First-principles data

formula; space group; functional; CIE 1976 lightness; CIE 1976 a* coordinate; b*; metric chroma C*_ab
BaCuGaZn; R3m; r2SCAN; 79; -4; 20; 21